Computed values

Compound & Symmetry & System & Method & Remark & Result \\
\hline
BiGaO$_{3}$ (11-20) & #148 & thickness t = 7.8 Å & HISS & doubtful: it includes the strain energy of another functional's geometry & surface energy γ 0.68 J m⁻² \\
Cd$_{5}$ZnS$_{5}$Se & #8 & arsenic atom occupying a sulfur lattice site (site 1 of 5), dopant: As, 10% & r²SCAN+rVV10 & - & calculated maximum gap around the Fermi energy 1.072 eV; calculated energy gap between occupied and unoccupied states 0.000 eV \\
VMo$_{4}$GeSi$_{2}$ (101) & #140 & thickness t = 10.8 Å & HSEsol & - & electron work function 4.40 eV \\
TlCl (001) & #225 & thickness t = 15.8 Å & LAK & - & ionisation energy 5.78 eV \\
Nb$_{8}$Ir (110) & #139 & thickness t = 13.7 Å & HSE12s & - & calculated band gap E$_{g}$ 0.00 eV \\
Sr$_{2}$Rh$_{4}$InAs$_{3}$ & #21 & gold atom occupying a rhodium lattice site (site 2 of 3), site fraction 1/12 & HISS & - & near-Fermi-level density of states (DOS, window half-width ≈ 0.4 eV) 0.375 states/eV per atom \\
Ba2CuP2O8 & C2/m & - & HSE06 & not the ground state & calculated band gap E$_{g}$ 3.65 eV \\
Ni3Sb2As2 & P21/c & Ag substituting for Ni (8-fold site), 1 in 12 & r2SCAN & - & near-Fermi-level density of states (DOS, window half-width ≈ 0.4 eV) 0.490 states/eV per atom \\
TaRuB & Pmma & neutral Ta vacancy (11-fold site), 36-atom cell & SOGGA11 & - & near-Fermi-level density of states (DOS, window half-width ≈ 0.4 eV) 0.358 states/eV per atom \\
HfZrSn & #62 & - & optB88-vdW & - & calculated band gap E$_{g}$ 0.00 eV \\
BaIrGa$_{2}$ (11-20) & #166 & thickness t = 4.3 Å & HSE12 & - & calculated band gap E$_{g}$ 0.00 eV \\
In$_{5}$AlAsSb$_{5}$ & #8 & neutral missing antimony atom (site 3 of 5), 36-atom simulation cell & r2SCAN & - & average nearest-neighbor outward relaxation at the defect site -0.189 Å; largest displacement of a host atom 0.916 Å \\